Computed values

r2SCAN gives FNa₃O₄Se [I4/mcm] a m_e* of 0.62 m₀.
HSE06 gives CdKO₂Rb [I4mm] (ε_biax = +3% in the (001) plane) a lattice constant a of 4.169 angstrom, a c-axis lattice parameter of 14.19 angstrom, a mass density of 3.622 g cm⁻³, a mean nearest-neighbour (NN) spacing of 2.258 angstrom, a min. O–1NN distance of 1.966 angstrom and a maximum first-shell O–neighbour separation r_max of 1.967 angstrom.
r2SCAN predicts that AtIn [Fm3̄m] has a B_0 of 15 GPa.
r²SCAN+rVV10 gives Cl₁₀CsLiSn₄ [I422] (remark: doubtful: it includes the strain energy of another functional's geometry) a formation energy of -1.41 eV atom⁻¹.
r2SCAN gives GdOCl [P4/nmm] (+1.5% uniaxial strain along [001]) a volume per atom of 17.5 A^3/atom.
r²SCAN+D3(BJ) predicts that C10H8BCl2N2 [P-1] has an arithmetic mean of the Voigt and Reuss shear moduli of 5.16 GPa, a Hill-averaged Young's modulus of 13.53 GPa and a Poisson's ratio from the Hill-averaged bulk and shear moduli of 0.311.
r²SCAN+SOC predicts that GeSiY [P6/mmm] has a volume per atom of 20.4 A^3/atom.
PBEsol gives lithium triniobate [P2₁/c] a wavenumber of the lowest-lying optical phonon at the Brillouin zone centre (negative if imaginary) of 58.44 cm^-1, a mean electronic dielectric constant ε_∞ of 5.683 and a zero-frequency electronic refractive index (directional average) of 2.384.
r2SCAN gives Hf4C2TeSe [P-6m2] a mass density of 11.74 g cm⁻³, a mean nearest-neighbour (NN) spacing of 2.451 angstrom, a lattice constant a of 3.477 angstrom, a c-axis lattice parameter of 12.76 angstrom and a Hf-site bond length averaged over the 3 nearest neighbours of 2.318 angstrom.
r2SCAN predicts that Co₂Ni₂PdPt₅ [P2/m] has a wavenumber of the lowest-lying optical phonon at the Brillouin zone centre (negative if imaginary) of 48.74 cm^-1.
r2SCAN predicts that cubic perovskite strontium metasilicate ((001) in-plane biaxial strain of -1.5%, no out-of-plane cell relaxation) has a calculated minimum vertical band gap of 4.863 eV.
PBEsol+D3(BJ) predicts that Al₃AsGa₂Sb₄ [Cm] has a calculated band gap E_g of 0.41 eV.
PET-OMat-S (machine-learned potential) predicts that Al₅Mn₃ [P4/mmm] (remark: without LO-TO splitting) has a maximum zone-center phonon frequency (no LO-TO splitting) of 378 cm^-1.
PET-OMat-S (machine-learned potential) predicts that P₄Pt₄Zr₃ [I4̄2m] (remark: without LO-TO splitting) has a maximum zone-center phonon frequency (no LO-TO splitting) of 300 cm^-1.
PBEsol+D3 gives Bi₂FNaS₃ [P2₁/m] a harmonic mean of the directional hole effective masses of 1.240 m₀.
rev-vdW-DF2 predicts that SbSe₄Te [C2/c] (ε_biax = +1.5% in the (001) plane) has a DOS near E_F (about ±0.4 eV) of 0.393 states/eV per atom, an energy relative to the unstrained structure of 2.792 meV atom⁻¹ and a mean in-plane stress (negative in compression) of 1.133 GPa.
PBEsol predicts that Cr₂O [Pbcn] has a DOS near E_F (about ±0.4 eV) of 1.053 states/eV per atom, an arithmetic mean of the Voigt and Reuss shear moduli of 122.8 GPa, a Hill-averaged Young's modulus of 321.3 GPa, a Poisson's ratio from the Hill-averaged bulk and shear moduli of 0.309, a polycrystalline longitudinal sound velocity of 7.937 km/s and a polycrystalline transverse sound velocity of 4.175 km/s.
PBEsol predicts that Al₂Ta₂TiW₃ [Pm] has a formation energy of -0.12 eV atom⁻¹.
HSE12s gives BC₃Ru₂ [Fmm2] a volume per atom of 8.6 A^3/atom.
r2SCAN gives Cu₃GeO₄ [Pc] a DOS near E_F (about ±0.4 eV) of 0.333 states/eV per atom, a near-E_F spin polarization of -66.97 % and a highest spin moment of any atom of 0.347 Bohr magnetons.
r²SCAN+rVV10 predicts that HfN₂SiV₄ [P6̄m2] has a formation energy of -0.80 eV atom⁻¹.
SevenNet-l3i5 (machine-learned potential) predicts that Al₂C₃Cr₅ [R3̄m] (remark: without LO-TO splitting) has a maximum zone-center phonon frequency (no LO-TO splitting) of 601 cm^-1.
r2SCAN gives Au₅Cu [C2/m] a mass density of 17.42 g cm⁻³, a mean nearest-neighbour (NN) spacing of 2.743 angstrom, a lattice constant a of 9.650 angstrom, a unit-cell parameter b of 2.928 angstrom, a c-axis lattice parameter of 7.706 angstrom and a conventional unit cell angle β of 113.4 °.
PBEsol predicts that Ni3As2Te2 [C2/m] has a formation energy of -0.26 eV atom⁻¹.